First-principles data

[B3LYP-D4/C-PCM] the third transition state in the aqueous cleavage of the Si-As bond of SiH2(OH)-AsH2 (a cluster model of arsenic-doped silicon) by water (helped by NH3), 3 further explicit waters, etchant at 1 mol/L, associative path; at this point: H transfer: Si–As(leaving group) distance = 4.121 Å, magnitude of the unstable-mode frequency = 1234 cm^-1
[B3LYP-D4/C-PCM] the second intermediate in the aqueous cleavage of the Si-As bond of SiF3-AsH2 (a cluster model of arsenic-doped silicon) by water, 3 further explicit waters, in pure water, associative path; at this point: adduct: Si–As(leaving group) distance = 2.378 Å, silicon–oxygen distance in the new bond = 1.697 Å, angle of the new bond relative to the bond to the leaving group = 119 deg